Crystal  Symmetry  System  Method  Remark  Result
La4Ag3Cu  P4/mmm  -  SOGGA  -  density of states within about 0.4 eV of the Fermi level 1.092 states/eV per atom
Fe13Ga3  Amm2  Zn incorporated on the Ga sublattice (next to 12 Fe and 2 Ga), 1-in-6 replacement  r2SCAN+rVV10  -  density of states within about 0.4 eV of the Fermi level 0.503 states/eV per atom; spin polarisation near the Fermi level -36.50 %; net spin moment of the cell 67.94 μB; largest spin moment on one atom 2.796 μB
Y5Bi4S  I4/m  -  PBEsol  -  density of states within about 0.4 eV of the Fermi level 0.284 states/eV per atom
Sr7Au3  P6_3mc  neutral Sr vacancy defect (site 2 of 3), 40-atom simulation cell  PBEsol  -  density of states within about 0.4 eV of the Fermi level 0.773 states/eV per atom
ZrTi2N3  P-3m1  P incorporated on the N sublattice (site 2 of 4), 1-in-24 replacement  optPBE-vdW  -  density of states within about 0.4 eV of the Fermi level 0.403 states/eV per atom
BaAuP  P-3m1  neutral P vacancy defect, 54-atom simulation cell  HSE06  -  density of states within about 0.4 eV of the Fermi level 0.181 states/eV per atom
Nb2Cr  I4/mmm  neutral B at an interstitial site, 27-atom simulation cell  HSE06  -  density of states within about 0.4 eV of the Fermi level 0.708 states/eV per atom
La2Pt5Zn5  Pmmm  neutral La vacancy defect (next to 10 Pt and 8 Zn), 24-atom simulation cell  HSE06  -  density of states within about 0.4 eV of the Fermi level 0.335 states/eV per atom
trigonal BaSi2  -  neutral H at an interstitial site, 27-atom simulation cell  r²SCAN  doubtful  density of states within about 0.4 eV of the Fermi level 0.244 states/eV per atom
NbMo2Se4Te2  -  neutral Te on the Se site (next to 2 Mo and 1 Nb) in a sheet, 27-atom simulation cell  PBEsol  -  density of states within about 0.4 eV of the Fermi level 0.456 states/eV per atom
Pd3S  Cmcm  -  HSE06  -  density of states within about 0.4 eV of the Fermi level 0.297 states/eV per atom
BaAu2GaGe  I-4m2  -  PBEsol  -  density of states within about 0.4 eV of the Fermi level 0.474 states/eV per atom; shear modulus (Hill average) 26.17 GPa; Young's modulus (Hill average) 70.30 GPa; elastic constant C11 122.4 GPa; elastic constant C12 42.48 GPa; elastic constant C13 61.76 GPa